Within r²SCAN+D3(BJ)+SOC, tetragonal NbAu4 [I4/m, tetragonal] is found to have a density of states within about 0.2 eV of the Fermi level of 0.799 states/eV per atom.
Within TASK, a neutral missing S atom (v_S) (next to 2 Mo and 1 Ti) in a sheet of TiMoReS6 (27 atoms/cell) is found to have a work function of 5.31 eV.